Calculated properties

CGeSi8 in R3m, no. 160 by DFT (PBEsol) -> formation energy 0.20 eV/atom
K2AuCoO4 in Pm, no. 6 by r2SCAN+rVV10 (remark: doubtful: it includes the strain energy of another functional's geometry) -> formation energy -1.19 eV/atom
SrTe in F-43m, no. 216 by RPA@r2SCAN -> formation energy -1.67 eV/atom
LaPtSb in P63mc, no. 186 by r2SCAN meta-GGA -> formation energy -1.34 eV/atom
TiMo3CN3 in P3m1 by DFT (PBEsol) -> formation energy -0.78 eV/atom
ordered Mg0.5Zn0.5S in P-4m2, no. 115 by PET-MAD-S 1.6 (machine-learned potential) -> formation energy -1.34 eV/atom
BaAuZn2Ga in I4mm by MACE-MPA-0 (machine-learned potential) -> formation energy -0.42 eV/atom
Rh2FeAl in P4/mmm, no. 123 by MACE-MPA-0 (machine-learned potential) -> formation energy -0.60 eV/atom